Calculated properties

[transition-state theory on RPBE] a single Ru adatom at a B step (with a triangular microfacet) of Co(0001) (remark: the same calculation in r2SCAN+rVV10 missed its lab check on barriers): step-down hop rate per path at 25 °C = 0.0043 s⁻¹, step-down hop rate per path at 100 °C = 4.1 s⁻¹, step-down hop rate per path at 250 °C = 10000 s⁻¹, step-down hop rate per path at 400 °C = 780000 s⁻¹
[transition-state theory on r2SCAN+rVV10] amorphous SiO₂ surface with an OH density of 4.1 nm⁻², reaction O-H* + HfCp(NMe2)3 → O-Hf(C5H5)(NMe2)2* + HNMe2 (HfCp(NMe2)3 = (cyclopentadienyl)tris(dimethylamido)hafnium) at a full inhibitor layer of butyltrihydroxysilane (bound by Si(nBu)(OH)3 + H* → SiC4H11O2* + H2O; 2.8 per nm²), cell footprint 1.45 nm², gas pressure set to 10 Pa (remark: not checked against measurements; an unconfirmed saddle; one patch of a glass that a learned potential made; the slab has a lower form; with estimated vibrations): log10 of the frequency factor for reaction of the adsorbed molecule in s⁻¹ at 250 °C = 10.2, log10 k_fwd (k_fwd in s⁻¹, adsorbed reactant) at 250 °C = -2.2
[r²SCAN] interstitial Li in amorphous ZrO₂, net charge +1, mean of the cells (remark: a learned potential made the glass): Bader net charge qB of Li at the top of the migration barrier = 0.86 e, total magnetization at the diffusion saddle point = 0 μB, shortest interatomic distance to Li at the migration transition state = 1.68 Å, E_strain(TS) of the amorphous host, migration = 1.41 eV
[PBEsol on r2SCAN+rVV10 geometries] Pca2_1 ZrO₂ (001) slab in vacuum (6 cation layers), polar axis c, 1×2 cell, with 2 × (OH⁻ added on the positive face and H⁺ added on the negative face), doped with 2 N for O and 1 O vacancy per 53 Å² cell, dopants in the outermost cation layer at the polarization's negative face (remark: not checked against measurements): nitrogen doping energy ΔE for film + NH₃ → doped film + H₂O = 1.754 eV per N
[r2SCAN+rVV10] Al/Cl co-substituted rutile TiO₂ (2 Ti-site Al and 2 O-site Cl per 8 f.u.), lowest-energy configuration found, relaxed to zero stress, space group Cm, parent rutile axes with a ≤ b (remark: this method missed its lab check; the cell is polar, so this may be a frozen ferroelectric's response; undoped rutile TiO2 comes out much too soft): frequency of the a-polarised soft phonon = 284 cm⁻¹, soft TO mode frequency for E ∥ b = 284 cm⁻¹, c-axis soft-mode frequency = 165 cm⁻¹, relative contribution of the soft mode to the lattice dielectric constant along a = 0.14, fraction of the b-axis ionic permittivity due to the soft mode = 0.14, proportion of the ionic dielectric response along c arising from the soft phonon = 0.24
[transition-state theory on r2SCAN+rVV10 (no better than guessing on published processes)] bare Ru(0001) versus dried amorphous SiO2, with strained, exposed Si and 1.4 free OH per nm², initial uptake of tricarbonyl(trimethylenemethane)ruthenium after the inhibitor aniline (100 Pa; a full layer wherever it stays), 10 Pa precursor partial pressure (remark: this method missed its lab check on sticking probabilities; first steps on ideal surfaces, not a film's selectivity; one patch of a glass that a learned potential made; the limits are for a further step that takes 1 s or no time; the slab has a lower form; this approach missed its lab check on selectivity; uptake on Ru(0001) may be too high; uptake on dried SiO2 may be too high): lower limit of log10 of the uptake rate on Ru(0001) over that on dried SiO2 (250 °C) = 10.5, lower limit of log10 of the uptake rate on Ru(0001) over that on dried SiO2 (350 °C) = 7.2, upper limit of log10 of the uptake rate on Ru(0001) over that on dried SiO2 (250 °C) = 12.9, upper limit of log10 of the uptake rate on Ru(0001) over that on dried SiO2 (350 °C) = 11.8
[HSE] monoclinic (P21/c) Hf0.5Zr0.5O2 with Al on 12.5% of the cation sites and Nb on 12.5% of the cation sites, stress-free, one quasi-random Hf12Zr12Al4Nb4O64 cell (remark: not checked against measurements): calculated band-gap energy (counting any defect levels) = 4.62 eV
[optB88-vdW//rev-vdW-DF2] Ti(CH₃)(NH)Cl₃ adsorbed on the N/Ti termination of TiN(100) (remark: the same calculation in rev-vdW-DF2 missed its lab check): formation energy with Ti(s), CH₄(g), HCl(g), NH₃(g) and H₂(g) as reference species = -6.77 eV
[r2SCAN + spin-orbit coupling + Boltzmann transport with a constant mean free path] Y3ReB7 (Cmcm), r2SCAN structure, axes a < c < b (remark: the same calculation in r2SCAN missed its lab check; the mean Hall coefficient's sign depends on the scattering that is assumed): 295 K ordinary Hall coeff. (low field, B along a, − for electrons, + for holes) = -10.0 ×10⁻¹⁰ m³/C, low-field Hall coefficient R0 for H ∥ b at T = 295 K = 5.16 ×10⁻¹⁰ m³/C, RH (ordinary, B → 0, B ∥ c, T = 295 K, negative if electron-like) = 8.82 ×10⁻¹⁰ m³/C, orientationally averaged weak-field ordinary Hall coefficient at 295 K = 1.32 ×10⁻¹⁰ m³/C
[PBEsol + Landauer transport] Σ39 (752)[-111] symmetric tilt grain boundary in CsCl-type IrAl (remark: the same calculation in r2SCAN missed its lab check on pure metals' clean boundaries; may not be converged): resistance–area product (RA) = 8.94 fΩ m², mean probability of electron backscattering at the interface = 74.5 %, area-normalised Landauer conductance, G/A = 0.08332 ×10¹⁵ S/m²
[ωB97X-D3(BJ)] the transition state of the gas-phase protolysis MoO2I2 + HCl → MoO2ClI + HI, singlet path: modulus of the imaginary frequency ω‡ = 613 cm⁻¹, Hirshfeld charge of the first reactant fragment = 0.08 e
[r2SCAN+rVV10//rev-vdW-DF2] cyclo[CH(O)CHCHCHCH] adsorbed on Ru(0001) (remark: the same calculation in rev-vdW-DF2 missed its lab check): formation energy relative to H₂O(g), CH₄(g) and H₂(g) = 4.92 eV
[r2SCAN+rVV10] amorphous GeS2, one Ar atom, at one cell's lowest site, centred 3.58 Å from the nearest atom of the undisturbed glass, closest contact Ar to S 3.61 Å, at rest (remark: a learned potential made the glass): highest harmonic vibrational wavenumber of the guest in the rigid glass = 40 cm⁻¹, harmonic vibrational frequency of the guest's 2nd highest mode with the glass atoms frozen = 30 cm⁻¹
[RPBE//r2SCAN+rVV10] bare IrO2(110), etch step CHF3(g) → CHF (on 1 O) + 2 F (each on 1 Ir) (CHF3 breaking its C-F bond), 1.20 nm² cell (remark: not checked against measurements; its electronic state is in doubt): energy of reaction, separated reactants to product = -1.35 eV
[HSE] beta-trisilicon tetranitride, B_Si center, energetically preferred configuration in each charge state (remark: the supercell may bias an open shell's anisotropy; not checked against measurements): rate of change of formation energy with (001) in-plane biaxial tensile strain at charge 0 = 97 meV/%, rate of change of the formation energy with uniaxial-stress tensile strain along [100], q = 0, lowest value over orientations = 18 meV/%, dE_f/dε for uniaxial stress ∥ [100] (ε > 0 in tension, q = 0, max. over orientations) = 35 meV/%
[rev-vdW-DF2] *SiCl₃I → *SiCl₂I + *Cl on NbSi₂(101̄2) (Si-terminated) (remark: this method missed its lab check; further bonds break past the saddle): activation energy from the adsorbed reactant = 0.50 eV, Ea,app (from the gas-phase reactant) = -0.07 eV
[HSE06 (relaxed in HSE06)] one N atom replacing one O atom in amorphous In-Ga-Zn oxide (In:Ga:Zn atomic ratio 1:2:1), O site originally coordinated by two Zn (1.87, 1.91 Å) and one In (1.99 Å), Fermi level at the CBM, referenced to ½N₂ and ½O₂ (remark: a learned potential made the glass; not checked against measurements, and a related check on crystals missed; one site in one model; includes a lasting rearrangement of the glass): defect formation energy E^f[X^q] for q = +1 = 5.29 eV
[B3LYP-D4/C-PCM] third transition state in the aqueous cleavage of the Ge-O bond of GeCl(OH)2-OGeH3 (a cluster model of GeO2) by HF with H3O⁺, 3 further explicit waters, etchant at 1 mol/L, its parts already together, associative path; at this point: Ge-O breaks: length of the Ge–O bond to the leaving group = 2.870 Å, modulus of the imaginary frequency ωi = 34 cm⁻¹
[HISS] sapphire (aluminum(III) oxide), Ruᵢ center, μ_tot(q = 0) = 2 μB, μ_tot(q = -1) = 1 μB (remark: the spin is unsure; a lower electronic state was found; one charge is never the lowest (negative U); such values missed their lab check): vertical photoionization energy for electron emission from charge state -1 = 4.43 eV, vertical emission energy for recombination of a valence band hole with the defect in charge state -1 = 5.01 eV
[RPBE] OsHfSi (P6̄2m) (remark: not checked against measurements; the lattice has imaginary phonons at 295 K in one or more functionals): Sharvin conductance per unit area through the (0001) plane = 0.790 ×10¹⁵ S/m², Sharvin conductance per unit area through the (101̄0) plane = 0.258 ×10¹⁵ S/m², Sharvin conductance per unit area through the (112̄0) plane = 0.255 ×10¹⁵ S/m², Sharvin conductance per unit area through the (101̄1) plane = 0.691 ×10¹⁵ S/m², orientation-averaged ballistic conductance per unit area = 0.498 ×10¹⁵ S/m²
[DFT-LDA] wurtzite GaN:Ge with 6.25% cation-site substitution and 2.08% of cation sites vacant for charge compensation, relaxed lattice parameters and positions (zero stress), one Ga₄₄Ge₃N₄₈ SQS, no configurational averaging (remark: not checked against measurements): open-circuit longitudinal sound velocity along the c axis = 8.00 km/s
[r2SCAN+rVV10] adsorbed Zr monomer on the p(2×2) buckled-dimer phase of clean Si(100) (remark: this method missed its lab check on metal adatoms): energy of adsorption from the free atom (negative for stable adsorption) = -6.273 eV
[HSE] B-diniobium pentoxide (C2/c), Znᵢ center, μi = μi(pure element) for every species (remark: a lower state may be missing; not checked against measurements): formation energy (EF = Eg/2) = -2.36 eV, thermodynamically stable charge state at EF = E_VBM + Eg/2 = 2 e, E_f(q = +2, EF = E_VBM) = -6.53 eV, E_f(q = +1, EF = E_VBM) = -2.71 eV
[r2SCAN+rVV10] tetragonal (P42/nmc) HfO2 with Ba on 3.12% of the cation sites and compensating vacancies on 1.56% of the O sites, clamped to the polar phase's (001) plane at 0% biaxial strain, in its own lowest orientation, one quasi-random Hf31BaO63 cell (remark: this method missed its lab check; the tetragonal cell is distorted, and is tetragonal only on average): average low-frequency dielectric constant at constant strain = 30.1, static εzz at fixed strain, z along the film normal and the fourfold axis normal to z = 32.6, lowest eigenvalue of the clamped static dielectric tensor = 23.8, intermediate principal value of the clamped static dielectric tensor = 31.3, maximum principal value of the clamped static dielectric tensor (constant strain) = 35.2
[optB88-vdW//rev-vdW-DF2] ligand dissociation Rh(CH₃NC(CH₃)NCH₂)(CO)₂* → Rh(CO)₂* + CH₃NC(CH₃)NCH₂* on the (111) facet of Rh (remark: the same calculation in rev-vdW-DF2 missed its lab check; a bond is so stretched that an adsorbate may be little more than its pieces; a ligand is bound by another atom than usual): activation energy from the adsorbed reactant = 0.28 eV
[LC-ωPBE] threefold-coordinated Ga atom with one dangling bond and three N neighbours, near the interface between Al₂O₃ and Al₀.₂₅Ga₀.₇₅N(0001), 0.9 Å into the Al0.25Ga0.75N from interface 1, the Ga face, (0001), of Al0.25Ga0.75N against Al2O3, total charge 0, reaction: Ga• + HF → Ga-F + H (remark: one path at one site in one model; the released atom ends up bonded, not free; the reactants have a lower arrangement; not checked against measurements): forward energy barrier = 0.75 eV, ΔE_rxn = 0.10 eV
[rev-vdW-DF2//r2SCAN+rVV10] WF₆ on hydroxylated β-Ga₂O₃(010) (5.8 terminal and 5.8 bridging OH per nm²), coverage 0.73 per nm², reacted: WOF6 (with O from the surface, on Ga) (remark: not checked against measurements; other products may be lower): reactive adsorption energy relative to the gas-phase molecule (negative = exothermic) = -1.32 eV
[r2SCAN ΔSCF on r2SCAN+rVV10 geometries] bare Mo(110), N atom (bonded to 2 C and Ti) of intact adsorbed Ti(NMe2)4, coverage 0.89 per nm² (remark: not checked against measurements; the hole is probably overscreened in this small cell; a charge-transfer final state, so the main line may lie higher): ΔBE(N 1s) relative to N bound to 2 C and Ti in TDMAT vapor, with the surface's pre-adsorption work function φ added = -0.18 eV, final-state (screening) part of the N 1s shift (relative to N bonded to 2 C and Ti in gaseous Ti(NMe2)4, after adding the adsorbate-free surface's work function) = -1.77 eV
[ωB97X-D3(BJ)] gaseous MoCl2(CO), name: carbonyldichloromolybdenum (remark: a ground state's spin is unsure): Mo–Cl interatomic distance (central atom to ligand) = 2.303 Å, d(Mo–C) = 2.045 Å, smallest ∠(C–Mo–Cl) = 108 degrees, maximum C–Mo–Cl valence angle = 110 degrees, Cl-Mo-Cl bond angle = 142 degrees
[ωB97X-D3(BJ)] gaseous GeH2(AsH3)⁺, doublet, cation of: (arsine)dihydridogermanium: Ge–H interatomic distance (central atom to ligand) = 1.529 Å, d(Ge–As) = 2.444 Å, θ(As–Ge–H) = 103 degrees, H-Ge-H bond angle = 118 degrees
[HSE] wurtzite GaN with 25% Sr and 25% Ge on the cation sublattice, relaxed lattice parameters and positions (zero stress), one Ga₂₄Sr₁₂Ge₁₂N₄₈ SQS, no configurational averaging (remark: not checked against measurements): open-circuit longitudinal sound velocity along the c axis = 6.54 km/s
[r2SCAN-D4//ωB97X-D3(BJ)] gas-phase reaction Ga(C₂H₅)₃ + HCl → Ga(C₂H₅)₂Cl + C₂H₆: H(products) − H(reactants) at 298 K = -165.1 kJ/mol